| compound | space group | system | method | remark | result |
|---|---|---|---|---|---|
| Re on Zr's site in free-standing monolayer ZrNCl (β) | - | - | dielectric-dependent range-separated hybrid r²SCAN | depends on the cell's size; a charge is only barely stable; such values missed their lab check | (-1/-2) CTL above the VBM 3.85 eV; (-1/-2) CTL below the CBM 0.03 eV; charge-state transition energy E(-1/-2) on the absolute vacuum scale -4.12 eV |
| O at an interstitial site in amorphous In-Zn oxide (In:Zn = 1:5 at. ratio) | - | at a site where it rests at charge 0 as a peroxide ion, with O bonded to In at 2.16 Å, In at 2.21 Å, and O bonded to Zn at 1.97 Å, Zn at 2.00 Å | r2SCAN | a learned potential made the glass; not checked against measurements, and a related check on crystals missed; one site in one model | (0/-2) CTL above the VBM 0.25 eV |
| tetragonal ZrO2 | - | W interstitial (W_i) | r²SCAN with HSE06 band edges | a lower state may be missing; spin-orbit coupling matters here, and is left out; less sure for a partly filled d or f shell; an unsure finite-size correction; the host's gap may be too narrow | (+4/+2) CTL above the VBM 2.87 eV; (+4/+2) CTL below the CBM 2.84 eV |
| rutile SnO2 | P42/mnm | Zn on Sn's site, in its lowest form at each charge | DD-r²SCAN | not checked against measurements | (-1/-2) CTL above the VBM 1.90 eV; pressure derivative of the (-1/-2) level position above the valence-band maximum -1 meV/GPa; pressure coefficient of the energy separation from the (-1/-2) level up to the CBM 55 meV/GPa |
| interstitial Mg atom in sp²-bonded a-BN | - | mean over cells' lowest sites | DD-PBE0 on r²SCAN geometries | not checked against measurements; the glass is a bond-switching model; a charge between them is left out, as it didn't stay on the guest | (+2/0) CTL above the VBM 1.56 eV |
| monoclinic HfO2 | P21/c | H–W complex (H_i–W_Hf), in its lowest form at each charge | HSE06 | not checked against measurements | (+1/0) CTL above the VBM 3.46 eV; pressure derivative of the (+1/0) level position above the valence-band maximum -10 meV/GPa; pressure coefficient of the energy separation from the (+1/0) level up to the CBM 11 meV/GPa |
| tetragonal Zn2SnO4 | P4122 | Na interstitial (Na_i) | HSE06 + a hydrogenic model with r²SCAN's band mass | a lower state may be missing; the host's gap may be too narrow; this method missed its lab check | (+1/0) CTL above the VBM 3.30 eV; (+1/0) CTL below the CBM 0.03 eV |
| H_Se substitutional impurity in unsupported 2D penta-PdSe2 | - | - | r²SCAN+rVV10 + spin-orbit coupling | such values missed their lab check | (+1/0) CTL above the VBM 0.46 eV; (+1/0) CTL below the CBM 1.14 eV; charge-state transition energy E(+1/0) on the absolute vacuum scale -5.15 eV; (0/-1) CTL above the VBM 0.83 eV; (0/-1) CTL below the CBM 0.78 eV; charge-state transition energy E(0/-1) on the absolute vacuum scale -4.78 eV |
| an extra Mo atom in amorphous TiO2 | - | mean over cells' lowest sites | PBEsol on r²SCAN geometries | not checked against measurements; a learned potential made the glass; charge or spin leaves the guest in some cells; an electronic state is unsure | (+5/+4) CTL above the VBM 2.09 eV |
| sapphire (Al2O3) | - | substitutional Cd on the Al site (Cd_Al), net spin 2 μB at charge +1 and 1 μB at charge 0 | r2SCAN | this method missed its lab check | (+1/0) CTL above the VBM 0.52 eV; (+1/0) CTL below the CBM 6.63 eV |
| β-SiC | - | silicon–carbon divacancy (V_Si–V_C), in its lowest form at each charge | HSE06 | not checked against measurements | (+1/0) CTL above the VBM 1.12 eV; pressure derivative of the (+1/0) level position above the valence-band maximum -11 meV/GPa; pressure coefficient of the energy separation from the (+1/0) level up to the CBM 9 meV/GPa |
| tetragonal SnO | - | Cr interstitial (Cr_i) | HSE06 | an unsure finite-size correction; a lower state may be missing; less sure for a partly filled d or f shell; this method missed its lab check | (+1/0) CTL above the VBM 0.30 eV; (+1/0) CTL below the CBM 0.04 eV |